First-principles data

tetragonal Pt₄Nb [#87] was studied in PET-OMat-S (machine-learned potential), where its formation energy equals -0.53 eV per atom.
tetragonal AuCa₂ [#139] was studied in PBEsol, where its resistivity times mean free path, ρλ (along c) equals 13.18 10⁻¹⁶ Ω m², its Poisson's ratio (Hill average) equals 0.284, its longitudinal speed of sound in a polycrystal equals 3.190 km/s, its transverse speed of sound in a polycrystal equals 1.752 km/s and its elastic Debye temperature equals 190.7 K.
rhombohedral CuSr₂O₂I [#166] was studied in LDA, where its mean electron effective mass equals 0.88 electron masses.
Within PET-MAD-S 1.6 (machine-learned potential), orthorhombic ordered In₀.₂₅Al₀.₇₅P₀.₅Sb₀.₅ [#35] is found to have a bulk modulus of 61 GPa.